{"compound": "SrSn2Se5", "space_group": "Pbam", "method": "r2SCAN+rVV10", "formation energy [eV/atom]": -0.86}
{"compound": "YTbSb2", "space_group": "P-3m1, No. 164", "method": "r2SCAN+rVV10", "formation energy [eV/atom]": -1.32}
{"compound": "SnGe4Si", "space_group": "P42/n, No. 86", "method": "r2SCAN+rVV10", "formation energy [eV/atom]": 0.12}
{"compound": "Ca9Sc2O12", "space_group": "C2/m", "method": "DFT-HSE06", "formation energy [eV/atom]": -3.13}
{"compound": "Ir2Mo3O12", "space_group": "P213", "method": "r2SCAN+U", "formation energy [eV/atom]": -1.56}
{"compound": "ZnBe3Te4", "space_group": "P-4m2", "method": "DFT-r2SCAN", "formation energy [eV/atom]": -0.48}
{"compound": "hexagonal HoO3H3", "method": "DFT-r2SCAN", "formation energy [eV/atom]": -2.12}
{"compound": "Ba3La9O15N", "space_group": "Pm", "method": "DFT-r2SCAN", "formation energy [eV/atom]": -3.31}
{"compound": "CsTlGa2S4", "space_group": "C2/c", "method": "DFT-r2SCAN", "formation energy [eV/atom]": -1.02}
{"compound": "Mg11Ba6F34", "space_group": "P-1, No. 2", "method": "DFT-r2SCAN", "formation energy [eV/atom]": -3.97}
{"compound": "Sr4BaO5", "space_group": "C2/m, No. 12", "method": "r2SCAN+rVV10", "formation energy [eV/atom]": -2.98}
{"compound": "ZnIrSr2", "space_group": "R3m, No. 160", "method": "r2SCAN+rVV10", "formation energy [eV/atom]": -0.30}